Simulation summary

When the (001) surface of FrVTe2 [C2/c] (11.3 Å film) is calculated with DFT (PBEsol), the magnetization M is 0.38 Bohr magnetons per atom. When a neutral Hf-on-Mg antisite defect (site 1 of 3) in Au6 Hf1 Mg5 [#2] (24-atom cell) is calculated with DFT-LDA, the near-Fermi-level density of states (DOS, window half-width ≈ 0.4 eV) is 0.425 states/eV per atom. When F1 H3 K2 Mg1 [#71] is calculated with PET-MAD-S 1.6 (machine-learned potential), the G<sub>H</sub> is 24.07 GPa, the VRH Young's modulus is 56.27 GPa, the ν<sub>H</sub> is 0.169, the polycrystalline longitudinal elastic wave velocity v<sub>l</sub> is 5.619 km s⁻¹, the v<sub>t</sub> (polycrystal) is 3.546 km s⁻¹ and the elastic Debye temperature θ<sub>D</sub> is 466.6 K. When vanadium replacing Hf in hafnium tritelluride (HfTe<sub>3</sub>) [#11] (1 in 8) is calculated with r2SCAN+rVV10 (remark: doubtful), the total magnetic moment per cell is 0.877 μB. When Cu3 Ni2 Pt1 [#156] is calculated with DFT (PBEsol), the ΔE<sub>f</sub> is 0.02 eV per atom. We ran DFT (PBEsol) on silver tantalate (AgTaO<sub>3</sub>) [#167] and found that its calculated maximum bandgap in the neighbourhood of the Fermi energy is 1.712 eV and its calculated energy of the lowest unoccupied state relative to the highest occupied state is 1.712 eV. We ran DFT (PBEsol) on Al2 Co3 Ti1 [#123] and found that its mean atomic volume is 11.7 Å^3/atom. We ran HISS on the (001) surface of GaVO4 [C2/m] (6.2 Å film) and found that its calculated band gap is 4.52 eV.